DFT results

Crystal & Space group & Theory & Result \\
\hline
orthorhombic Ni$_4$TiZn$_3$ & Pmma & r2SCAN & mean imaginary dielectric constant ε₂ due to interband transitions at wavelengths of 800 to 2500 nm 43 \\
orthorhombic AuCoPa & Cmcm & r2SCAN & avg. Bader charge (Pa) 1.43 e; avg. Bader charge (Co) -0.80 e; avg. Bader charge (Au) -0.63 e \\
orthorhombic CrSe$_3$Y & Pnma & r2SCAN & electron effective mass along the b axis 0.75 m₀; electron effective mass along the a axis 0.90 m₀; m$_e$* along c 3.1 m₀ \\
tetragonal Au$_4$InSn$_3$Sr$_2$ & P$\bar{4}$m2 & r2SCAN & unscreened Drude plasma energy 5.33 eV; minimum Drude plasma frequency over polarization directions 4.93 eV; lowest plasmon excitation energy 11.64 eV; localised surface plasmon Q factor (−ε$_1$/ε$_2$) for 633 nm light 0.41; solar absorptance at zero transmittance 37 %; visible light transmittance of a 10 nm film 32 % \\
monoclinic As$_2$Cu & P2$_1$/c & HSE06 & calculated minimum direct band gap 1.21 eV; calculated energy gap including spin-orbit interaction 1.08 eV \\
cubic CuGaNiZn & F$\bar{4}$3m & r2SCAN & Ni 3d partial density of states at the Fermi level per eV per Ni atom 0.49; Cu 3d partial density of states at the Fermi level per eV per Cu atom 0.085; Zn 3d partial density of states at the Fermi level per eV per Zn atom 0.011; Ga 4s partial density of states at the Fermi level per eV per Ga atom 0.061; Ga 4p partial density of states at the Fermi level per eV per Ga atom 0.37 \\
TaNiPt & Ama2 & r2SCAN & enthalpy of formation -0.59 eV atom⁻¹ \\
Y$_{4}$MnGa$_{12}$ & Im$\bar{3}$m, cubic & r2SCAN & shortest Mn–Ga distance 2.51 Å; Ga–Ga nearest-neighbor distance 2.79 Å; shortest Y–Ga distance 3.03 Å \\
monoclinic Ag$_2$CdSSe$_3$Sn & Cm & r2SCAN+rVV10 shifted to the HSE06 gap & refractive index for 589 nm light polarised at an angle of 4° to the a-axis 2.79; RI at 589 nm (along b) 2.86; refractive index (589 nm, nearly ⊥ ab plane) 3.05 \\
hexagonal Pt$_3$Rh$_3$V$_2$ & P$\bar{6}$m2 & r2SCAN & elastic constant C$_{11}$ 422 GPa; elastic constant C$_{12}$ 190 GPa; elastic constant C$_{13}$ 179 GPa; elastic constant C$_{33}$ 434 GPa; elastic constant C$_{44}$ 90.2 GPa \\
SrSnS2F & P4/nmm & r2SCAN & unscreened Drude plasma energy 3.53 eV; minimum Drude plasma frequency over polarization directions 0.08 eV; lowest plasmon excitation energy 1.45 eV; interband threshold energy E$_{ib}$ 1.52 eV; optical transparency window width ΔE above the plasmon 0.06 eV; solar absorptance at zero transmittance 65 % \\
Sr2Au3In4Ga & P-4m2 & r2SCAN & ρλ product along the least favorable axis 28.7 ×10⁻¹⁶ Ω m² \\
Cs5NaAs2 & P63/mmc & r2SCAN+rVV10 shifted to the HSE06 gap & long-wavelength limit of the optical refractive index n$_∞$ 2.62; electronic dielectric constant 6.89; real part of the complex refractive index at 589 nm 2.70; long-wavelength Δn 0.131; Δn at 589 nm 0.011; optical absorption edge at 1 μm⁻¹ (direct transitions only) 0.92 eV \\
Fr2NpS4 & I4/mmm & r2SCAN+rVV10 & magnitude of m$_s$(Np) with SOC 1.42 μB \\
tetragonal Al$_2$Mg & I4$_1$/amd & r2SCAN & Al–Al nearest-neighbor distance 2.90 Å; shortest Mg–Al distance 2.90 Å \\
triclinic CsLaO$_8$Te$_3$ & P$\bar{1}$ & r2SCAN & calculated minimum direct band gap 4.04 eV; calculated energy gap including spin-orbit interaction 3.95 eV \\
YCuGe3 & P2/m & r2SCAN & volume-normalised absorption cross-section of a small spherical particle in water over 400–700 nm 12 μm²/μm³; volume-normalised absorption cross-section of a small spherical particle in water over 700–1350 nm 3.8 μm²/μm³ \\
monoclinic Bi$_2$GaIn$_7$ & C2/c & r2SCAN+rVV10 & enthalpy of formation 0.03 eV atom⁻¹ \\
tetragonal Bi$_3$InPd$_4$Sr$_2$ & P$\bar{4}$m2 & r2SCAN+rVV10 & CIE 1976 lightness 77; CIE a* 5; color parameter b* 26; C* (CIELAB color) 26 \\
monoclinic MnNbS$_5$ & P2$_1$/m & r2SCAN+rVV10 & elastic constant C$_{11}$ 51.8 GPa; elastic constant C$_{12}$ 21.2 GPa; elastic constant C$_{13}$ 13.3 GPa; elastic constant C$_{22}$ 153 GPa; elastic constant C$_{23}$ 8.5 GPa; elastic constant C$_{33}$ 68.3 GPa \\
monoclinic KO$_4$Rb$_2$Ru & C2 & r2SCAN & shortest Ru–O distance 1.83 Å; shortest K–O distance 2.59 Å; shortest Rb–O distance 2.75 Å \\
In2AsSe & P4/mmm & r2SCAN & n(In 5s) per atom summed over filled states 1.2; centroid of the occupied In 5s PDOS (E$_F$ = 0) -5.11 eV; n(In 5p) per atom summed over filled states 1.5; n(As 4s) per atom summed over filled states 1.6; centroid of the occupied As 4s PDOS (E$_F$ = 0) -10.66 eV; n(As 4p) per atom summed over filled states 3.7 \\
Ag2PbZrF8 & Pmmm & r2SCAN & enthalpy of formation -2.68 eV atom⁻¹ \\
Na3VP3O9N & P213 & HSE06 & maximum absolute site-projected moment within V spheres 1.56 μB \\
orthorhombic CuGeRhS$_4$ & Imma & r2SCAN & principal component of the electric field gradient at the germanium site -4.30 ×10²¹ V/m²; quadrupole asymmetry parameter for germanium 0.10; modulus of the germanium nuclear quadrupole coupling e²Qq/h 20.4 MHz; position of the highest-frequency peak in the germanium NQR spectrum 3.39 MHz \\
monoclinic O$_8$V$_3$Zn & Cm & r2SCAN+U & net magnetization 0.085 T \\
monoclinic In$_2$Pd$_4$Zn$_3$ & C2/m & r2SCAN & enthalpy of formation -0.48 eV atom⁻¹ \\
monoclinic Br$_6$CeK$_2$Rb & P2$_1$/c & r2SCAN+U & enthalpy of formation -2.10 eV atom⁻¹ \\
rhombohedral AlAu$_6$SiSr$_2$ & R$\bar{3}$m & r2SCAN & elastic constant C$_{11}$ 124 GPa; elastic constant C$_{12}$ 64.7 GPa; elastic constant C$_{13}$ 69.2 GPa; elastic constant C$_{33}$ 101 GPa; elastic constant C$_{44}$ 20.3 GPa; elastic constant C$_{14}$ -9.1 GPa \\
tetragonal BaGeIn$_2$Pd & I4mm & r2SCAN & n(Ba 5p) per atom summed over filled states 5.9; centroid of the occupied Ba 5p PDOS (E$_F$ = 0) -13.59 eV; n(Pd 4d) per atom summed over filled states 9.4; centroid of the occupied Pd 4d PDOS (E$_F$ = 0) -3.07 eV; n(In 5s) per atom summed over filled states 1.2; centroid of the occupied In 5s PDOS (E$_F$ = 0) -5.35 eV \\
monoclinic C$_{11}$H$_{22}$INO$_2$ & P2$_1$ & r2SCAN+rVV10 & cell volume per atom 8.7 Å3/atom \\
tetragonal RhTa$_2$W & P4/mmm & r2SCAN & mean imaginary dielectric constant ε₂ due to interband transitions at wavelengths of 800 to 2500 nm 41 \\